CF₃COOH adsorbate on a fluorinated α-Al₂O₃(0001) slab, 15.3 bridging F atoms/nm², 0.73 intact molecules per nm² / r2SCAN+rVV10 / shortest nonbonded distance from adsorbate O to surface F 2.83 Å / largest change in C-F bond length on adsorption 0.016 Å / largest change in C-O bond length on adsorption -0.004 Å / largest change in O-H bond length on adsorption 0.001 Å